At the r2SCAN level, an O atom (bonded to 2 In, 1 Ga and 1 Zn; 3.00 Å from the defect) at interstitial H (charge -1; as H on metal; nearest metals Zn at 1.8 Å, In at 2.0 Å, In at 2.1 Å, Zn at 3.2 Å and In at 3.3 Å) in a-InGaZnO (In:Ga:Zn = 10:1:1) (remark: such values missed their lab check; a learned potential made the glass; usually not the lowest form at this charge; the sign means little, as η is near 1) shows a quadrupole coupling C_Q of ¹⁷O of 2.63 MHz and a field-gradient asymmetry η of 0.98.

At the HSE06 on r2SCAN geometries level, an O atom (bonded to 2 In and 1 Ga; 2.53 Å from the defect) at an O vacancy holding one H (charge -1; as H on metal; the missing O was bonded to 1 In and 2 Ga; nearest metals Ga at 1.8 Å, In at 2.1 Å, Ga at 2.7 Å, In at 3.2 Å and Zn at 3.3 Å) in a-InGaZnO (In:Ga:Zn = 2:1:1) (remark: such values missed their lab check; a learned potential made the glass; it may ionize in a larger cell; metals trap two of the electrons, and in HSE06 such forms are almost never as stable as charge +1; includes a lasting rearrangement of the glass) shows a quadrupole coupling C_Q of ¹⁷O of 5.36 MHz.

At the r2SCAN level, an O atom (bonded to 1 In, 1 Ga and 1 Zn at 1.86 to 2.04 Å) in a-InGaZnO (In:Ga:Zn = 2:3:1) (no defects, quench #2) (remark: such values missed their lab check; a learned potential made the glass) shows a quadrupole coupling C_Q of ¹⁷O of 4.91 MHz and a field-gradient asymmetry η of 0.81.

At the r2SCAN level, an O atom (of a hydroxyl; neighbours Ga at 1.92 Å (which has 5 O), In at 2.27 Å (6 O); H at 0.978 Å; 0.98 Å from the defect) at interstitial H (charge -1; as a hydroxyl; nearest metals Ga at 2.3 Å, Ga at 2.6 Å, Ga at 2.7 Å, In at 2.8 Å and Ga at 3.1 Å) in amorphous In-Ga oxide (In:Ga = 1:2) (remark: such values missed their lab check; a learned potential made the glass; metals trap two of the electrons, and in HSE06 such forms are almost never as stable as charge +1; includes a lasting rearrangement of the glass) shows a quadrupole coupling C_Q of ¹⁷O of 6.74 MHz and a field-gradient asymmetry η of 0.58.

At the r2SCAN level, an O atom (bonded to 3 Ga; 2.82 Å from the defect) (the lower in coupling of 2 such) at an O vacancy (charge 0; the missing O was bonded to 3 Ga; nearest metals Ga at 1.4 Å, Ga at 1.6 Å, Ga at 2.1 Å, Ga at 3.0 Å and Ga at 3.4 Å) in amorphous Ga2O3 (remark: such values missed their lab check; a learned potential made the glass) shows a quadrupole coupling C_Q of ¹⁷O of 5.78 MHz and a field-gradient asymmetry η of 0.76.

At the HSE06 on r2SCAN geometries level, an O atom (bonded to 3 In; 2.24 Å from the defect) at an O vacancy holding one H (charge -1; as H on metal; the missing O was bonded to 2 In and 1 Ga; nearest metals Zn at 1.7 Å, In at 2.0 Å, In at 2.5 Å, Zn at 3.0 Å and Ga at 3.5 Å) in a-InGaZnO4 obtained at a quenching rate of 270 K ps⁻¹ (remark: such values missed their lab check; a learned potential made the glass; it may ionize in a larger cell; metals trap two of the electrons, and in HSE06 such forms are almost never as stable as charge +1) shows a quadrupole coupling C_Q of ¹⁷O of 5.80 MHz.

According to HSE06 on r2SCAN geometries, an O atom (bonded to 4 In; 3.58 Å from the defect) at interstitial H (charge -1; as a hydroxyl; nearest metals In at 2.5 Å, In at 2.5 Å, In at 2.8 Å, In at 3.0 Å and In at 3.1 Å) in amorphous In-Ga oxide (In:Ga = 3:1) (remark: such values missed their lab check; a learned potential made the glass; it may ionize in a larger cell; metals trap two of the electrons, and in HSE06 such forms are almost never as stable as charge +1; includes a lasting rearrangement of the glass) has a quadrupole coupling C_Q of ¹⁷O of 3.11 MHz.

According to LAK on r2SCAN geometries, an O atom (bonded to 1 Ga and 3 Zn; 2.88 Å from the defect) at an O vacancy holding one H (charge +1; as H on metal; the missing O was bonded to 1 Ga and 2 Zn; nearest metals Ga at 1.8 Å, Zn at 1.9 Å, Zn at 2.3 Å, Zn at 2.6 Å and Ga at 3.3 Å) in a-InGaZnO (In:Ga:Zn = 1:3:6) (remark: such values missed their lab check; a learned potential made the glass) has a quadrupole coupling C_Q of ¹⁷O of -2.21 MHz.